Simulation summary

With HSE06, we obtain for Li2MgZnH6 (R3) (at a pressure of 12 GPa) a calculated band gap of 4.22 eV.
With r2SCAN, we obtain for Ca2CuInS4 (I-42m) a calculated band gap of 1.24 eV.
With LDA, we obtain for Cs2AuAs (Cmcm) (remark: doubtful: it relaxed to a cell whose proportions differ from the given one's by over 8%) a calculated band gap of 0.64 eV.
With HISS, we obtain for ZrGeSb (P4/nmm) (uniaxial strain ε = +1% along [001]) a calculated band gap of 0.00 eV.
Calculations on Al2CrN3 (C2/m) with PBE0 (remark: doubtful) yield a calculated band gap of 3.14 eV.
Calculations on Zr4SiGe3Te2Se2 (Fmm2) with SG4 (remark: doubtful: it relaxed to a cell whose proportions differ from the given one's by over 8%) yield a calculated band gap of 0.00 eV.
With HSE06, we obtain for CrIr2 (C2/m) a calculated band gap of 0.00 eV.
Calculations on Cd2Mg2SeS3 (C2) with HSE06 yield a calculated band gap of 2.99 eV.
With r2SCAN, we obtain for MnCuF6 (R-3) (in the MnAgF6 lattice) a calculated band gap of 0.00 eV.
Calculations on BeHgZn2S4 (R3m) (uniaxial strain ε = -1.5% along [1-100]) with HSE06 yield a calculated band gap of 1.98 eV.
Calculations on CsZnCuSe2 (Cmme) with TASK yield a calculated band gap of 3.06 eV.
With vdW-DF-cx, we obtain for AuAlSSe (Pm) (in the InAlSSe lattice) (remark: doubtful: a control may not isolate what it is meant to, or may not be quite as described) a calculated band gap of 0.00 eV.
Calculations on AcBr2I (Cmcm) (uniaxial strain ε = +3% along [010]) with WC yield a calculated band gap of 2.71 eV.
With HISS, we obtain for zinc-blende AlP (F-43m) a calculated band gap of 2.63 eV. Experiment gives it a band gap of 2.5 eV (sphalerite, 298 K).
With evGW@r2SCAN, we obtain for Al5N2P3 (R3m) (on the lattice of Ga5N2P3) a calculated band gap of 1.34 eV.
Calculations on Cd3HgS3Te (R3m) with PBEsol yield a calculated band gap of 0.25 eV.
Calculations on MoW3 (P4/mmm) with HISS yield a calculated band gap of 0.00 eV.
Calculations on Sr3Ti2SnO9 (P-3m1) with HSE06 yield a calculated band gap of 4.19 eV.
With HSE06, we obtain for Tl2AlGaS4 (I-42m) a calculated band gap of 0.00 eV.
With DD-r2SCANH, we obtain for Cs6H4IBr (C2/m) a calculated band gap of 5.25 eV.
With r2SCAN, we obtain for ScIn2YN4 (R3m) a calculated band gap of 1.52 eV.
Calculations on AuGaSe2 (P42/m) with DD-PBE0 yield a calculated band gap of 3.38 eV.
Calculations on MgTe (Cmc21) with HSE06 yield a calculated band gap of 3.32 eV. Experiment gives MgTe (phase not stated) a band gap of 3.49 eV.
With HSE06+D3(BJ), we obtain for VClBr3 (Pmn21) a calculated band gap of 1.92 eV.